Calculated properties

Cs2ClF (R-3m) by r2SCAN+rVV10 shifted to the HSE06 gap → photon energy hν at the 1 per micron onset of direct absorption 6.52 eV, calculated absorption onset energy minus bandgap 0.05 eV, photon energy hν at the 10 per micron onset of direct absorption 7.03 eV, α at 589 nm (direct transitions only) 0.00 per μm, ideal PCE at 0.5 μm absorber thickness (direct transitions only) 0.0 %
BiFrCl14 (P1) by r2SCAN+rVV10 shifted to the HSE06 gap → photon energy hν at the 1 per micron onset of direct absorption 3.51 eV, calculated absorption onset energy minus bandgap 0.04 eV, photon energy hν at the 10 per micron onset of direct absorption 3.66 eV, α at 589 nm (direct transitions only) 0.00 per μm, ideal PCE at 0.5 μm absorber thickness (direct transitions only) 1.2 %